wurtzite gallium arsenide in P6₃mc, no. 186, (112̄0) surface plane, film thickness 8.0 Å | GGA-PBEsol | mean nearest-neighbour (NN) spacing 2.437 Å | film thickness measured between the outermost atomic centers 6.467 Å | shortest interatomic contact 2.419 Å
In2NP in R3m | DFT-LDA | length of lattice vector a 3.780 Å | lattice parameter c 18.99 Å | density ρ 5.822 g/cm³ | mean nearest-neighbour (NN) spacing 2.245 Å | ⟨dNN⟩ for In 2.200 Å